{"formula": "ScInAlN3", "sg": "P3m1, trigonal", "xc": "hybrid DFT (HSE06)", "calculated max. energy gap near EF [eV]": 2.054, "calculated ε(lowest unoccupied) − ε(highest occupied) [eV]": 2.054}
{"formula": "GeSi5", "sg": "Cc, monoclinic", "case": "P substituting for Si (PSi) (site 3 of 5), 1 out of 60", "xc": "hybrid DFT (HSE06)", "remark": "doubtful: the cells may differ in a second way, such as a distortion that only some of them made, so their differences needn't come from the stated change", "calculated max. energy gap near EF [eV]": 1.051}